We ran r²SCAN on tetragonal Ti2Ir5ZnB2 (space group P4/mbm, No. 127) and found that its titanium 3d density of states at the Fermi energy per eV per titanium atom is 0.38, its iridium 5d density of states at the Fermi energy per eV per iridium atom is 0.21, its zinc 3d density of states at the Fermi energy per eV per zinc atom is 0.007 and its boron 2p density of states at the Fermi energy per eV per boron atom is 0.043.